Computed values

| compound | space group | case | method | E_vac − E_VBM [eV] |
|---|---|---|---|---|
| (001)-oriented rock-salt LuN surface | - | film 7.0 angstroms in thickness | DFT (PBE) | 3.21 |
| (001)-oriented γ-TaNO surface | - | film 12.8 angstroms in thickness | DFT (PBEsol) | 6.10 |
| (112̄0)-oriented GaBAs₂ surface | R3m | film 7.4 angstroms in thickness | DFT-LDA | 5.11 |
| HfZrSe₄ | P2₁/m | two-dimensional structure, thickness 1 layer | HSE03 | 5.89 |
| Ga2PAs | P3m1 | (11-20) surface, 7.9 Å film | DFT (PBE) | 5.35 |
| MoS2 | - | sheet, under -2.4% of biaxial strain in its plane | HSE06 hybrid DFT | 6.35 |
| (112̄0)-oriented AlInCO surface | P3m1 | film 8.7 angstroms in thickness | PW91 | 4.85 |
| (112̄0)-oriented Be₃ZnS₂Se₂ surface | R3m | film 7.2 angstroms in thickness | DFT (PBEsol) | 5.96 |
| (110)-oriented HfSiO₄ surface | F4̄3m | film 11.7 angstroms in thickness | DFT (PBE) | 5.53 |
| (010)-oriented Na₂AgIn₃S₆ surface | C2/m | film 5.7 angstroms in thickness | DFT (PBEsol) | 4.09 |
| (111)-oriented diamond cubic Si surface | Fd3̄m | H-terminated 6.3 Å slab | r2SCAN meta-GGA | 5.06 |
| (112̄0)-oriented InAl₄P₅ surface | R3m | film 5.9 angstroms in thickness | DFT (PBEsol) | 5.56 |